First-principles data

palladium silicide (Pd₂Si) (space group Fm3̄m) / HSE / electronic density of states near the Fermi level (within about 0.2 eV) 0.509 states/eV per atom / average electron speed at the Fermi level 6.418 10⁵ m/s
HfZrVS6 (space group R3), sheet, 2 layers / PBEsol+SOC / electronic density of states near the Fermi level (within about 0.2 eV) 0.528 states/eV per atom / maximum local spin moment 1.040 μ_B / magnitude of the largest atomic orbital magnetic moment 0.020 μ_B
Ca₂Pd₆Sb₃ (space group P6̄2m), (101̄0) face, 13.2 Å slab / r²SCAN / electronic density of states near the Fermi level (within about 0.2 eV) 0.399 states/eV per atom
Sr2Ag2In (space group C2/c) / rev-vdW-DF2 / electronic density of states near the Fermi level (within about 0.2 eV) 0.625 states/eV per atom
V5Ir4Pt (space group P4/mmm) / r²SCAN / electronic density of states near the Fermi level (within about 0.2 eV) 0.986 states/eV per atom
SrMgPtGa₂ (space group Imm2), (100) face, 6.5 Å slab / rev-vdW-DF2 / electronic density of states near the Fermi level (within about 0.2 eV) 0.611 states/eV per atom
Au₃In₂Bi (space group Cmcm), (010) face, 11.5 Å slab / r²SCAN / electronic density of states near the Fermi level (within about 0.2 eV) 0.357 states/eV per atom
MgTiZn₂ (space group Fm3̄m), (110) face, 6.7 Å slab / GGA-PBEsol / electronic density of states near the Fermi level (within about 0.2 eV) 0.711 states/eV per atom